DFT results

When IrLiSnTi (space group F-43m, cubic) is calculated with PET-OMat-S (machine-learned potential), the V/N is 15.7 Å³/atom.

When MnSb2 (space group I4/mcm) is calculated with HSEsol, the V/N is 22.1 Å³/atom.

When LuSe8V2Y (space group I-4, tetragonal) is calculated with SevenNet-l3i5 (machine-learned potential), the V/N is 24.2 Å³/atom.

When Nb2Ta4V (space group Cmmm, orthorhombic) is calculated with HSE06, the V/N is 17.6 Å³/atom.

We ran AM05 on CN4Ta2W3 (space group P3m1, trigonal) and found that its V/N is 10.3 Å³/atom.

When PdPt (space group I41/amd, tetragonal) is calculated with PBEsol, the V/N is 14.7 Å³/atom.

When W4C2SiGe (space group P-6m2) is calculated with LDA, the V/N is 12.8 Å³/atom.

When ordered Zr0.5Ti0.5Te2 (space group C2/m, monoclinic) is calculated with HSE06+D3(BJ), the V/N is 26.2 Å³/atom.